Computed values

| formula | space group | method | remark | HfTiSi₄–HfTaSi₄ mixing energy (P21/m endmembers as reference) [meV atom⁻¹] |
|---|---|---|---|---|
| TiTaHf₂Si₈ | Pm, No. 6 | r2SCAN | doubtful: it includes the strain energy of another functional's geometry | -4.122 |